Simulation summary

Task: estimate the HSE06+D3(BJ) result for C18H8B2N4O4 [P-1] (at 2 GPa).
Answer: calculated smallest direct gap 1.514 eV

Q: What does BLYP give for Sc3AlTe6 [R-3] (remark: doubtful: it includes the strain energy of another functional's geometry)?
A: The formation energy is -1.0 eV/atom.

Q: What does DFT (LDA) give for Hf2N2Se [P6_3/mmc]?
A: The electron effective mass is 0.42 m_e.

Q: What does DFT-r2SCAN give for SnGeSeTe [R3m] (remark: doubtful: the cells may differ in a second way, such as a distortion that only some of them made, so their differences needn't come from the stated change)?
A: The calculated band gap is 0.5 eV.

Q: What does DFT-PBEsol give for CuAgAl2S3Te [P1] (P1 order with 67% unlike pairs)?
A: The volume is 21 Å³/atom.

Q: What does DFT-r2SCAN give for Ti6Si2BC [C2/m] (-1% biaxial strain in the (001) plane)?
A: The volume is 14 Å³/atom.

Task: estimate the rSCAN result for MnNi [P4/mmm] (on the lattice of MnPd).
Answer: density of states within about 0.4 eV of the Fermi level 0.577 states/eV per atom and largest spin moment on one atom 4.100 μB

Task: estimate the BEEF-vdW result for Co3Ni3Cu2 [Pmn2_1] (+2.25% shear strain between [010] and [100]).
Answer: density of states within about 0.4 eV of the Fermi level 1.109 states/eV per atom, spin polarisation near the Fermi level -68.71 % and largest spin moment on one atom 1.673 μB

Q: What does r2SCAN+D4 give for C4H4N8 [P21/c] (at 2 GPa) (remark: doubtful)?
A: The hole mass (harmonic mean over directions) is 3.916 m_e.

Q: What does r2SCAN+D3(BJ) give for C5FeO5 [C2/c] (at 1.5 GPa)?
A: The calculated band gap is 3.8 eV.

Q: What does DFT-PBEsol give for TlUF6 [R-3]?
A: The bulk modulus is 16 GPa.

Task: estimate the SevenNet-l3i5 (machine-learned potential) result for Sc3RuCoGa4 [P-6].
Answer: volume 17 Å³/atom

Task: estimate the PET-OMat-S (machine-learned potential) result for MnPt2Cd [P4/mmm].
Answer: formation energy -0.4 eV/atom

Q: What does DFT-r2SCAN give for CrAu2Ni [I-4m2] (on the lattice of CrPt2Ni)?
A: The density of states within about 0.4 eV of the Fermi level is 0.767 states/eV per atom and the largest spin moment on one atom is 3.518 μB.

Q: What does DFT-r2SCAN give for KBe2BO3H2 [R32]?
A: The formation energy is -1.9 eV/atom.

Task: estimate the DFT (LDA) result for Mg2Pd2TeSeO12 [C2] (remark: doubtful: it includes the strain energy of another functional's geometry).
Answer: formation energy -1.5 eV/atom